According to rVV10, As substituting for Se (site 2 of 3) in trigonal Pt2ZrS3Se3 (P3m1, no. 156) (1 of 12 replaced) has an electronic DOS in a window of about ±0.4 eV centered on the Fermi energy of 0.183 states/eV per atom.
According to r2SCAN+rVV10, a neutral O interstitial in Mg2YAg (Cmcm) (32-atom cell) has an electronic DOS in a window of about ±0.4 eV centered on the Fermi energy of 0.545 states/eV per atom.
At the DFT (LDA) level, Au substituting for Ni (site 3 of 4) in rhombohedral Ni4PdCo3 (R3m, no. 160) (Au doping level: 25%) shows an electronic DOS in a window of about ±0.4 eV centered on the Fermi energy of 1.308 states/eV per atom, a spin polarisation near the Fermi level of -58.47 %, a total spin moment per cell of 7.018 μB and a largest atomic spin magnetic moment of 1.768 μB.
According to DFT-HSE06, orthorhombic TlWO4 (Cmmm, no. 65) has an electronic DOS in a window of about ±0.4 eV centered on the Fermi energy of 0.216 states/eV per atom.